rev-vdW-DF2 run on self-adatom on Rh(211) precovered with 23.4 Si atoms nm⁻², supercell area of 1.07 nm² (remark: the surface itself rearranges; the layer rearranges into a lower form than its reference; an adsorbed state may be short-lived; the layer has a lower arrangement that the search missed) finished: nearest surface Si distance from adsorbate Rh = 2.34 Å
rev-vdW-DF2 run on Rh(CH2CHCH2) adsorbed on Si-terminated MnP-type RhSi(011) (axes b < a < c) finished: nearest surface Si distance from adsorbate Rh = 2.24 Å, d_min(Rh_ads-Rh_surf) = 2.78 Å, d_max(Rh-C) within the adsorbate = 2.18 Å, r(C–H) within the adsorbate = 1.09 Å, r(C–C) within the adsorbate = 1.42 Å